First-principles data

the reaction NH3* + Br* → NH2* + HBr* on Si-terminated NbSi2(10-12) by r²SCAN+rVV10//rev-vdW-DF2 (remark: the same calculation in rev-vdW-DF2 missed its lab check) => activation barrier from the separately adsorbed reactants 1.37 eV
reaction of adsorbed ZnF with adsorbed H to form adsorbed Zn and adsorbed HF on Rh(111) by RPBE//rev-vdW-DF2 (remark: the saddle is only one stage's, and another may be higher; DFT didn't follow the whole path) => activation barrier from the separately adsorbed reactants 1.03 eV